Calculated properties

Crystal  Symmetry  System  Method  Remark  Equilibrium activation energy of diffusion by V vacancies, from its most stable site (V-rich) [eV]  Equilibrium activation energy of diffusion by V vacancies, from its most stable site (N-rich) [eV]
VN  #187  Cr solute, Δμ_i ≤ 0 and vacancy E_f ≥ 0 as the only bounds on the rich limits, no limits from other compounds  PBEsol on r²SCAN geometries  the same calculation in r2SCAN missed its lab check  7.65  4.89